DFT results

Q: What does HSE give for a Si dangling bond back-bonded to three C atoms near the SiO2/4H-SiC(1-100) interface (0.2 Å into the 4H-SiC from interface 1, total charge 0, reaction: Si• + H2 → Si-H + H) (remark: one path at one site in one model; the end was held apart, and is no minimum; this method missed its lab check)?
A: The energy of the final state with respect to the neutral dangling bond plus free H2 is 0.99 eV.

Q: What does RPBE give for an unsaturated Ga bond with As_2O back-bonds near the interface of Al2O3 on cation-terminated In0.5Ga0.5As(001) (0.5 Å into the In0.5Ga0.5As from interface 2, the lower cation-terminated (001) face of In0.5Ga0.5As against Al2O3, total charge 0, reaction: Ga• + H2 → Ga-H + H) (remark: one path at one site in one model; the released atom ends up bonded, not free; the end is hardly a minimum; not checked against measurements)?
A: The energy of the final state with respect to the neutral dangling bond plus free H2 is 1.40 eV.

Q: What does r2SCAN+rVV10 give for a Si dangling bond (backed by three Si, a model of the Pb1 centre) near the interface of SiO2 on (001) silicon (0.6 Å into the Si from interface 2, total charge 0, reaction: Si• + H2 → Si-H + H) (remark: one path at one site in one model; the end is hardly a minimum; the products have a lower arrangement; the same calculation in HSE06 missed its lab check)?
A: The energy of the final state with respect to the neutral dangling bond plus free H2 is 1.01 eV.

Task: estimate the r2SCAN+rVV10 result for a Ga dangling bond back-bonded to three As atoms near the HfO2/GaAs(110) interface (1.0 Å into the GaAs from interface 1, the upper (110) face of GaAs against HfO2, total charge 0, reaction: Ga• + H2 → Ga-H + H) (remark: one path at one site in one model; the H2 is bound to the site; the released atom ends up bonded, not free; the products have a lower arrangement; not checked against measurements).
Answer: energy of the final state with respect to the neutral dangling bond plus free H2 0.53 eV

Task: estimate the r2SCAN+rVV10 result for a C dangling bond back-bonded to three Si atoms near the Al2O3/4H-SiC(0001) interface (0.9 Å into the 4H-SiC from interface 2, the C face, (000-1), of 4H-SiC against Al2O3, total charge 0, reaction: C• + H2 → C-H + H) (remark: one path at one site in one model; the released atom ends up bonded, not free; the products have a lower arrangement; the same calculation in HSE06 missed its lab check).
Answer: energy of the final state with respect to the neutral dangling bond plus free H2 0.50 eV

Task: estimate the RPBE result for a Ga dangling bond back-bonded to three N atoms near the Si3N4/GaN(1-100) interface (0.7 Å into the GaN from interface 1, total charge 0, reaction: Ga• + H2 → Ga-H + H) (remark: one path at one site in one model; the end was held apart, and is no minimum; not checked against measurements).
Answer: energy of the final state with respect to the neutral dangling bond plus free H2 2.27 eV

Q: What does RPBE give for a Ga dangling bond (backed by two Sb and one O) near the interface of Al2O3 on Ga-terminated GaSb(001) (0.2 Å into the GaSb from interface 1, the upper cation-terminated (001) face of GaSb against Al2O3, total charge 0, reaction: Ga• + H2 → Ga-H + H) (remark: one path at one site in one model; the released atom ends up bonded, not free; the products have a lower arrangement; not checked against measurements)?
A: The energy of the final state with respect to the neutral dangling bond plus free H2 is 1.31 eV.

Q: What does RPBE give for a three-coordinate Ge site (all three neighbors Si) close to the interface in SiO2-covered unstrained Si0.75Ge0.25(001) (0.5 Å into the Si0.75Ge0.25 from interface 2, total charge 0, reaction: Ge• + H2 → Ge-H + H) (remark: one path at one site in one model; the end was held apart, and is no minimum; the same calculation in HSE06 missed its lab check)?
A: The energy of the final state with respect to the neutral dangling bond plus free H2 is 1.74 eV.

Q: What does HSE give for a Ge3≡Ge• dangling bond near the HfO2/Ge(001) interface (0.7 Å into the Ge from interface 2, the lower (001) face of Ge against HfO2, total charge 0, reaction: Ge• + H2 → Ge-H + H) (remark: one path at one site in one model; the released atom ends up bonded, not free; an end point may not be fully relaxed; may include a change elsewhere in the stack; not checked against measurements)?
A: The energy of the final state with respect to the neutral dangling bond plus free H2 is 0.66 eV and the reaction energy for infinitely separated reactants and products is 1.42 eV.

Q: What does HISS give for an N DB with two Si back bonds near the Si3N4/Al0.25Ga0.75N interfaces on the polar faces (3.3 Å into the amorphous Si3N4 from interface 2, the N face, (000-1), of Al0.25Ga0.75N against Si3N4, total charge 0, reaction: N• + H2 → N-H + H) (remark: one path at one site in one model; the released atom ends up bonded, not free; an end point may not be fully relaxed; the path dips below its end; not checked against measurements)?
A: The energy of the final state with respect to the neutral dangling bond plus free H2 is -1.31 eV.

Task: estimate the r2SCAN+rVV10 result for a Si dangling bond (backed by three Si, a centre of the Pb family) near the interface of Si2N2O on Si(001) (0.8 Å into the Si from interface 1, total charge 0, reaction: Si• + H2 → Si-H + H) (remark: one path at one site in one model; the released atom ends up bonded, not free; an end point may not be fully relaxed; the products have a lower arrangement; the same calculation in HSE06 missed its lab check).
Answer: energy of the final state with respect to the neutral dangling bond plus free H2 0.54 eV

Q: What does HISS give for a •N=Si2 center near the interface of Si3N4 on Si(001) (3.1 Å into the amorphous Si3N4 from interface 1, total charge 0, reaction: N• + H2 → N-H + H) (remark: one path at one site in one model; the products have a lower arrangement; not checked against measurements)?
A: The energy of the final state with respect to the neutral dangling bond plus free H2 is -0.15 eV.